DFT results

*CH2C(CH)CH2 → *CH2C(C)CH2 + *H over Ru(0001) was studied in harmonic transition-state theory on optB88-vdW//rev-vdW-DF2 (remark: the same calculation in rev-vdW-DF2 missed its lab check on barriers), where its decadic logarithm of the forward rate coefficient in s⁻¹ at 200 °C equals 10.7, its decadic logarithm of the forward rate coefficient in s⁻¹ at 300 °C equals 11.2, its decadic logarithm of the forward rate coefficient in s⁻¹ at 400 °C equals 11.5 and its lg(k_rev/s⁻¹) at 300 °C, site-normalised, unit coverages equals 8.0.
the reaction Rh(acac)3* → Rh(CH3C(O)CHC(CH2)O)(acac)2* + H* on Rh(111) precovered with 2.5 CH3 per nm² (1.57 nm² cell, acac: acetylacetonate) was studied in harmonic transition-state theory on optB88-vdW//rev-vdW-DF2 (remark: the same calculation in rev-vdW-DF2 missed its lab check on clean surfaces' barriers; the search may have missed a lower arrangement of the layer; may be too fast, as any rise to the separated fragments isn't counted), where its decadic logarithm of the forward rate coefficient in s⁻¹ at 200 °C equals 9.2, its decadic logarithm of the forward rate coefficient in s⁻¹ at 300 °C equals 10.0 and its decadic logarithm of the forward rate coefficient in s⁻¹ at 400 °C equals 10.5.
the reaction Mo(C6H6)2* → Mo(cyclo[CCHCHCHCHCH])(C6H6)* + H* on Mo(110) precovered with 4.6 NH per nm² (1.75 nm² cell) was studied in harmonic transition-state theory on rev-vdW-DF2 (remark: this method missed its lab check on clean surfaces' barriers; may be too fast, as any rise to the separated fragments isn't counted), where its decadic logarithm of the forward rate coefficient in s⁻¹ at 200 °C equals 5.3, its decadic logarithm of the forward rate coefficient in s⁻¹ at 300 °C equals 6.7 and its decadic logarithm of the forward rate coefficient in s⁻¹ at 400 °C equals 7.7.
the reaction W(N(CH3)2)2* → W(N(CH3)2)* + N(CH3)2* on Si-terminated tetragonal WSi2(112) was studied in harmonic transition-state theory on rev-vdW-DF2 (remark: this method missed its lab check on barriers), where its decadic logarithm of the forward rate coefficient in s⁻¹ at 200 °C equals 10.0, its decadic logarithm of the forward rate coefficient in s⁻¹ at 300 °C equals 10.8, its decadic logarithm of the forward rate coefficient in s⁻¹ at 400 °C equals 11.3 and its lg(k_rev/s⁻¹) at 300 °C, site-normalised, unit coverages equals 7.5.
the reaction Al(CH3CH(CH2)CH3)2F* → Al(CH3CH(CH2)CH3)2* + F* on Al/Rh-terminated RhAl(110) was studied in harmonic transition-state theory on r²SCAN+rVV10//rev-vdW-DF2 (remark: the same calculation in rev-vdW-DF2 missed its lab check on barriers), where its decadic logarithm of the forward rate coefficient in s⁻¹ at 200 °C equals 4.1, its decadic logarithm of the forward rate coefficient in s⁻¹ at 300 °C equals 5.8, its decadic logarithm of the forward rate coefficient in s⁻¹ at 400 °C equals 6.9, its lg(k_rev/s⁻¹) at 300 °C, site-normalised, unit coverages equals 10.0 and its log10 of the probability of reaction per surface impingement from the gas at 300 °C equals 0.0.
the reaction CH2CCHCCH* → CHCCHCCH* + H* on Al/Ir-terminated IrAl(110) was studied in harmonic transition-state theory on rev-vdW-DF2 (remark: this method missed its lab check on barriers), where its decadic logarithm of the forward rate coefficient in s⁻¹ at 200 °C equals 8.7, its decadic logarithm of the forward rate coefficient in s⁻¹ at 300 °C equals 9.4, its decadic logarithm of the forward rate coefficient in s⁻¹ at 400 °C equals 10.0, its lg(k_rev/s⁻¹) at 300 °C, site-normalised, unit coverages equals 6.9 and its log10 of the probability of reaction per surface impingement from the gas at 300 °C equals 0.0.
the reaction (CH3)3CNH* → (CH3)3CN* + H* on Si-terminated hexagonal MoSi2(10-11) was studied in harmonic transition-state theory on r²SCAN+rVV10//rev-vdW-DF2 (remark: the same calculation in rev-vdW-DF2 missed its lab check on barriers), where its decadic logarithm of the forward rate coefficient in s⁻¹ at 200 °C equals 3.3, its decadic logarithm of the forward rate coefficient in s⁻¹ at 300 °C equals 5.1, its decadic logarithm of the forward rate coefficient in s⁻¹ at 400 °C equals 6.4 and its lg(k_rev/s⁻¹) at 300 °C, site-normalised, unit coverages equals 4.4.
the dissociation of adsorbed AlClF into adsorbed AlCl and F on the Al/Ni-terminated NiAl(110) surface was studied in harmonic transition-state theory on RPBE//rev-vdW-DF2, where its decadic logarithm of the forward rate coefficient in s⁻¹ at 200 °C equals 5.5, its decadic logarithm of the forward rate coefficient in s⁻¹ at 300 °C equals 6.8, its decadic logarithm of the forward rate coefficient in s⁻¹ at 400 °C equals 7.8 and its lg(k_rev/s⁻¹) at 300 °C, site-normalised, unit coverages equals 12.0.
the reaction ScBr* + H* → Sc* + HBr* on Al/Sc-terminated Al3Sc(111) was studied in harmonic transition-state theory on optB88-vdW//rev-vdW-DF2 (remark: the same calculation in rev-vdW-DF2 missed its lab check on barriers; no saddle, and the path may rise further), where its log10 of the forward rate constant in s⁻¹ at 200 °C, per site at unit coverages equals -18.6, its log10 of the forward rate constant in s⁻¹ at 300 °C, per site at unit coverages equals -12.8, its log10 of the forward rate constant in s⁻¹ at 400 °C, per site at unit coverages equals -8.8 and its lg(k_rev/s⁻¹) at 300 °C, site-normalised, unit coverages equals 11.4.
Within harmonic transition-state theory on optB88-vdW//rev-vdW-DF2, the reaction Al(hfac)Cl2* → AlCl2* + hfac* on Al-terminated θ-CuAl2(001) (hfac: hexafluoroacetylacetonate) (remark: the same calculation in rev-vdW-DF2 missed its lab check on barriers; DFT didn't follow the whole path) is found to have a decadic logarithm of the forward rate coefficient in s⁻¹ at 200 °C of 3.7, a decadic logarithm of the forward rate coefficient in s⁻¹ at 300 °C of 5.5, a decadic logarithm of the forward rate coefficient in s⁻¹ at 400 °C of 6.7 and a log10 of the probability of reaction per surface impingement from the gas at 300 °C of 0.0.
Within harmonic transition-state theory on r²SCAN+rVV10//rev-vdW-DF2, the reaction Ni(acac)2* → Ni(CH3C(O)CHC(CH2)O)(acac)* + H* on Si-terminated NiSi2(111) (acac: acetylacetonate) (remark: the same calculation in rev-vdW-DF2 missed its lab check on barriers; a lower path, on which other bonds change too, may exist; the barrier may be too low, as DFT didn't follow the whole path) is found to have a decadic logarithm of the forward rate coefficient in s⁻¹ at 200 °C of -2.2, a decadic logarithm of the forward rate coefficient in s⁻¹ at 300 °C of 0.0, a decadic logarithm of the forward rate coefficient in s⁻¹ at 400 °C of 1.5, a lg(k_rev/s⁻¹) at 300 °C, site-normalised, unit coverages of -6.3 and a log10 of the probability of reaction per surface impingement from the gas at 300 °C of 0.0.
the reaction CH3NC(CH3)NCH* + O* → CH3NC(CH3)NC* + OH* on the Ir(111) surface was studied in harmonic transition-state theory on RPBE//rev-vdW-DF2, where its log10 of the forward rate constant in s⁻¹ at 200 °C, per site at unit coverages equals 0.0, its log10 of the forward rate constant in s⁻¹ at 300 °C, per site at unit coverages equals 2.4, its log10 of the forward rate constant in s⁻¹ at 400 °C, per site at unit coverages equals 4.0 and its lg(k_rev/s⁻¹) at 300 °C, site-normalised, unit coverages equals 1.2.
the splitting of surface-bound CH3OH into surface-bound CH2OH and one hydrogen adatom on the (001) face of beta-Mo2N terminated by molybdenum and nitrogen was studied in harmonic transition-state theory on RPBE//rev-vdW-DF2, where its decadic logarithm of the forward rate coefficient in s⁻¹ at 200 °C equals 2.1, its decadic logarithm of the forward rate coefficient in s⁻¹ at 300 °C equals 3.8, its decadic logarithm of the forward rate coefficient in s⁻¹ at 400 °C equals 5.0 and its log10 of the probability of reaction per surface impingement from the gas at 300 °C equals -10.0.
the reaction SiH3N(CH3)2* → SiH2N(CH3)2* + H* on Si-terminated TaSi2(10-12) was studied in harmonic transition-state theory on optB88-vdW//rev-vdW-DF2 (remark: the same calculation in rev-vdW-DF2 missed its lab check on barriers), where its decadic logarithm of the forward rate coefficient in s⁻¹ at 200 °C equals 12.4, its decadic logarithm of the forward rate coefficient in s⁻¹ at 300 °C equals 12.6, its decadic logarithm of the forward rate coefficient in s⁻¹ at 400 °C equals 12.7, its lg(k_rev/s⁻¹) at 300 °C, site-normalised, unit coverages equals 7.6 and its log10 of the probability of reaction per surface impingement from the gas at 300 °C equals 0.0.
the surface reaction AlH3Br(ads) + TaBr4(ads) → TaHBr4(ads) + AlH2Br(ads) on Al-terminated Al3Ta(110) was studied in harmonic transition-state theory on r²SCAN+rVV10//rev-vdW-DF2 (remark: the same calculation in rev-vdW-DF2 missed its lab check on barriers), where its log10 of the forward rate constant in s⁻¹ at 200 °C, per site at unit coverages equals 2.2, its log10 of the forward rate constant in s⁻¹ at 300 °C, per site at unit coverages equals 4.1, its log10 of the forward rate constant in s⁻¹ at 400 °C, per site at unit coverages equals 5.5 and its lg(k_rev/s⁻¹) at 300 °C, site-normalised, unit coverages equals 5.1.
the reaction CuO(Cp)* → Cu(Cp)* + O* on Cu(111) was studied in harmonic transition-state theory on optB88-vdW//rev-vdW-DF2 (remark: the same calculation in rev-vdW-DF2 missed its lab check on barriers; the saddle has no imaginary mode on a rigid slab), where its decadic logarithm of the forward rate coefficient in s⁻¹ at 200 °C equals 8.9, its decadic logarithm of the forward rate coefficient in s⁻¹ at 300 °C equals 9.5, its decadic logarithm of the forward rate coefficient in s⁻¹ at 400 °C equals 9.9 and its lg(k_rev/s⁻¹) at 300 °C, site-normalised, unit coverages equals 10.6.
Within harmonic transition-state theory on r²SCAN+rVV10//rev-vdW-DF2, the surface reaction (CH3)3CN* → CH3C(CH3)N* + CH3* on the N termination of ε-phase TaN(10-11) (remark: the same calculation in rev-vdW-DF2 missed its lab check on barriers) is found to have a decadic logarithm of the forward rate coefficient in s⁻¹ at 200 °C of 1.1, a decadic logarithm of the forward rate coefficient in s⁻¹ at 300 °C of 3.2, a decadic logarithm of the forward rate coefficient in s⁻¹ at 400 °C of 4.7 and a lg(k_rev/s⁻¹) at 300 °C, site-normalised, unit coverages of -0.2.
Within harmonic transition-state theory on r²SCAN+rVV10//rev-vdW-DF2, the surface reaction SiH3Cl* → SiH3* + Cl* on the Si-terminated IrSi(011) surface (axes b < a < c) (remark: the same calculation in rev-vdW-DF2 missed its lab check on barriers; no saddle, as the path falls straight to the products; further bonds break past the saddle) is found to have a decadic logarithm of the forward rate coefficient in s⁻¹ at 200 °C of 12.1, a decadic logarithm of the forward rate coefficient in s⁻¹ at 300 °C of 12.0, a decadic logarithm of the forward rate coefficient in s⁻¹ at 400 °C of 12.0, a lg(k_rev/s⁻¹) at 300 °C, site-normalised, unit coverages of -3.8 and a log10 of the probability of reaction per surface impingement from the gas at 300 °C of -0.1.
Within harmonic transition-state theory on RPBE//rev-vdW-DF2, the reaction CH3NH* → CH3* + NH* on Ni-terminated δ-Ni2Si(100) (axes b < a < c) is found to have a decadic logarithm of the forward rate coefficient in s⁻¹ at 200 °C of -4.7, a decadic logarithm of the forward rate coefficient in s⁻¹ at 300 °C of -1.5, a decadic logarithm of the forward rate coefficient in s⁻¹ at 400 °C of 0.7 and a lg(k_rev/s⁻¹) at 300 °C, site-normalised, unit coverages of 1.2.
Within harmonic transition-state theory on optB88-vdW//rev-vdW-DF2, the reaction Ti(HCl)(NH2)* → Ti(NH2)* + HCl* on N/Ti-terminated TiN(100) (remark: the same calculation in rev-vdW-DF2 missed its lab check on barriers; freeing the products takes more than this barrier; a reactant or product has no intact minimum) is found to have a decadic logarithm of the forward rate coefficient in s⁻¹ at 200 °C of 7.4, a decadic logarithm of the forward rate coefficient in s⁻¹ at 300 °C of 8.4 and a decadic logarithm of the forward rate coefficient in s⁻¹ at 400 °C of 9.1.
Within harmonic transition-state theory on optB88-vdW//rev-vdW-DF2, the dissociation step *SiF2CH3 → *CH3 + *SiF2 on the (100) facet of CoSi terminated by both Co and Si (remark: the same calculation in rev-vdW-DF2 missed its lab check on barriers) is found to have a decadic logarithm of the forward rate coefficient in s⁻¹ at 200 °C of 3.7, a decadic logarithm of the forward rate coefficient in s⁻¹ at 300 °C of 5.2, a decadic logarithm of the forward rate coefficient in s⁻¹ at 400 °C of 6.3 and a lg(k_rev/s⁻¹) at 300 °C, site-normalised, unit coverages of 8.5.
Within harmonic transition-state theory on optB88-vdW//rev-vdW-DF2, the reaction acac* → CH3CCHC(CH3)O* + O* on Si-terminated CoSi2(111) (acac: acetylacetonate) (remark: the same calculation in rev-vdW-DF2 missed its lab check on barriers) is found to have a decadic logarithm of the forward rate coefficient in s⁻¹ at 200 °C of 7.4, a decadic logarithm of the forward rate coefficient in s⁻¹ at 300 °C of 8.1, a decadic logarithm of the forward rate coefficient in s⁻¹ at 400 °C of 8.6 and a lg(k_rev/s⁻¹) at 300 °C, site-normalised, unit coverages of 8.2.
Within harmonic transition-state theory on r²SCAN+rVV10//rev-vdW-DF2, the reaction CH2C* → CHC* + H* on Al-terminated Al3Ti(110) (remark: the same calculation in rev-vdW-DF2 missed its lab check on barriers) is found to have a decadic logarithm of the forward rate coefficient in s⁻¹ at 200 °C of 1.2, a decadic logarithm of the forward rate coefficient in s⁻¹ at 300 °C of 3.3, a decadic logarithm of the forward rate coefficient in s⁻¹ at 400 °C of 4.8 and a lg(k_rev/s⁻¹) at 300 °C, site-normalised, unit coverages of 6.8.
Within harmonic transition-state theory on rev-vdW-DF2, Al–F bond scission on Al-terminated RuAl(100) (*Al(N(CH3)2)F2 → *Al(N(CH3)2)F + *F) (remark: this method missed its lab check on barriers) is found to have a decadic logarithm of the forward rate coefficient in s⁻¹ at 200 °C of 1.4, a decadic logarithm of the forward rate coefficient in s⁻¹ at 300 °C of 3.4, a decadic logarithm of the forward rate coefficient in s⁻¹ at 400 °C of 4.8, a lg(k_rev/s⁻¹) at 300 °C, site-normalised, unit coverages of 8.8 and a log10 of the probability of reaction per surface impingement from the gas at 300 °C of 0.0.